Computed values

crystal & system & functional & remark & result \\
\hline
short-circuited Al(001)/PbTiO$_3$(001)/Al(001) capacitor with a tetragonal P4mm film & 16 cation planes thick, ending in TiO2 below and PbO above, fcc Al strained to fit the film, abrupt single-domain model, polarized away from the top interface, at the interface that the polarization points away from & r2SCAN+rVV10 & not checked against measurements; an electrode reconstructed & distance from the film's outermost cations to the electrode's first plane 2.69 Å; buckling of the electrode's first plane 0.89 Å; Bader charge of the nearer half of the electrode 4.49 e/nm²; mean Bader charge of the film's outermost O -1.50 e; greatest height of the film's O beyond its outermost cations 0.49 Å \\
(001)-oriented polar orthorhombic Hf$_{0.5}$Zr$_{0.5}$O$_2$ (space group Pca2_1) between short-circuited titanium-terminated TiN(111) electrodes & 8 cation planes thick, ordered alloy, rock-salt TiN strained to fit the film, abrupt single-domain model, polarization counted from cubic fluorite, with Sc in place of all the outermost cations and 1/2 O removed for each outermost cation at its top interface, polarized toward the top interface, at the interface that the polarization points toward & r2SCAN+rVV10 & not checked against measurements; the film became distorted at an interface; the film reconstructed here & distance from the film's outermost cations to the electrode's first plane 2.70 Å; buckling of the electrode's first plane 0.08 Å; Bader charge of the nearer half of the electrode 1.14 e/nm²; mean Bader charge of the film's outermost O -1.45 e; greatest height of the film's O beyond its outermost cations 1.60 Å \\
short-circuited W(110)/Pca2_1-ZrO$_2$(001)/W(110) heterostructure & 8 cation planes thick, bcc W strained to fit the film, abrupt single-domain model, polarization counted from cubic fluorite, with 1 O added for each outermost cation at its top interface, polarized away from the top interface, at the interface that the polarization points away from & r2SCAN+rVV10 & not checked against measurements & distance from the film's outermost cations to the electrode's first plane 3.08 Å; buckling of the electrode's first plane 0.29 Å; Bader charge of the nearer half of the electrode 9.78 e/nm²; mean Bader charge of the film's outermost O -1.19 e; greatest height of the film's O beyond its outermost cations 1.86 Å \\
shorted capacitor of wurtzite Al0.67Sc0.33N (0001) on Ti-ended TiN(111) and under W(110) & 8 cation planes thick, ordered alloy with zigzag chains of the rarer cation, rock-salt TiN and bcc W strained to fit the film, abrupt single-domain model, polarized toward the top interface, at the interface that the polarization points away from & r2SCAN+rVV10 & not checked against measurements; the bottom electrode is strained by up to 5.6% & distance from the film's outermost cations to the electrode's first plane 2.46 Å; buckling of the electrode's first plane 0.10 Å; Bader charge of the nearer half of the electrode 5.88 e/nm²; mean Bader charge of the film's outermost N -2.18 e; greatest height of the film's N beyond its outermost cations 0.86 Å \\
short-circuited Mo(110)/Pca2_1-Hf$_{0.5}$Zr$_{0.5}$O$_2$(001)/Mo(110) heterostructure & 8 cation planes thick, ordered alloy, bcc Mo strained to fit the film, abrupt single-domain model, polarization counted from cubic fluorite, with Ti in place of the metal of the electrode's first plane at its top interface, polarized away from the top interface, at the interface that the polarization points toward & r2SCAN+rVV10 & not checked against measurements & distance from the film's outermost cations to the electrode's first plane 2.55 Å; buckling of the electrode's first plane 0.36 Å; Bader charge of the nearer half of the electrode 0.14 e/nm²; mean Bader charge of the film's outermost O -1.26 e; greatest height of the film's O beyond its outermost cations 1.12 Å \\
a shorted capacitor of polar (Pca21) Hf0.5Zr0.5O2 (111) between Ru(0001) electrodes & 6 cation planes thick, ordered alloy, hcp Ru strained to fit the film, abrupt single-domain model, polarization counted from cubic fluorite, with Pt in place of the metal of the electrode's first plane at its top interface, polarized toward the top interface, at the interface that the polarization points toward & r2SCAN+rVV10 & not checked against measurements & distance from the film's outermost cations to the electrode's first plane 2.84 Å; buckling of the electrode's first plane 0.21 Å; Bader charge of the nearer half of the electrode -1.43 e/nm²; mean Bader charge of the film's outermost O -1.26 e; greatest height of the film's O beyond its outermost cations 0.80 Å \\
wurtzite-phase Al$_{0.67}$Sc$_{0.33}$N(0001) layer between two platinum (111) contacts held at the same potential & 8 cation planes thick, ordered alloy with zigzag chains of the rarer cation, fcc Pt strained to fit the film, abrupt single-domain model, with Nb in place of the metal of the electrode's first plane at its top interface, polarized away from the top interface, at the interface that the polarization points toward & r2SCAN+rVV10 & not checked against measurements; an electrode reconstructed & distance from the film's outermost cations to the electrode's first plane 2.40 Å; buckling of the electrode's first plane 0.10 Å; Bader charge of the nearer half of the electrode -5.87 e/nm²; mean Bader charge of the film's outermost N -2.18 e; greatest height of the film's N beyond its outermost cations -0.50 Å \\
ferroelectric orthorhombic (Pca2_1) Hf$_{0.5}$Zr$_{0.5}$O$_2$(001) sandwiched between RuAl(110) electrodes under short-circuit conditions & 8 cation planes thick, ordered alloy, CsCl-type RuAl strained to fit the film, abrupt single-domain model, polarization counted from cubic fluorite, with 1/2 H added for each outermost cation at its top interface, polarized toward the top interface, at the interface that the polarization points away from & r2SCAN+rVV10 & not checked against measurements & distance from the film's outermost cations to the electrode's first plane 2.73 Å; buckling of the electrode's first plane 0.28 Å; Bader charge of the nearer half of the electrode 4.10 e/nm²; mean Bader charge of the film's outermost O -1.39 e; greatest height of the film's O beyond its outermost cations 1.58 Å \\
wurtzite-phase Al$_{0.67}$Sc$_{0.33}$N(0001) layer between two tungsten (110) contacts held at the same potential & 8 cation planes thick, ordered alloy with zigzag chains of the rarer cation, bcc W strained to fit the film, abrupt single-domain model, with 1 N added for each outermost cation at its top interface, polarized away from the top interface, at the interface that the polarization points toward & r2SCAN+rVV10 & not checked against measurements; an electrode reconstructed & distance from the film's outermost cations to the electrode's first plane 2.61 Å; buckling of the electrode's first plane 0.43 Å; Bader charge of the nearer half of the electrode -3.48 e/nm²; mean Bader charge of the film's outermost N -2.21 e; greatest height of the film's N beyond its outermost cations -0.22 Å \\
Pt(110)/ZrO$_2$(100)/Pt(110) heterostructure in short circuit with ZrO$_2$ in the P42/nmc phase & 8 cation planes thick, clamped to the polar phase's lattice, pseudocubic indices, fourfold axis in the plane along the polar phase's long axis, fcc Pt strained to fit the film, abrupt single-domain model, at the wider of its two interfaces & r2SCAN+rVV10 & not checked against measurements; the electrode is strained by up to 5.3%; an electrode reconstructed & distance from the film's outermost cations to the electrode's first plane 2.66 Å; buckling of the electrode's first plane 0.80 Å; Bader charge of the nearer half of the electrode -0.37 e/nm²; mean Bader charge of the film's outermost O -1.16 e; greatest height of the film's O beyond its outermost cations 1.06 Å \\